Computed values

W4SeS7 [Cm], (100) in-plane biaxial strain of -3.6% by PBE (remark: doubtful) -> CBM effective mass 0.40 mₑ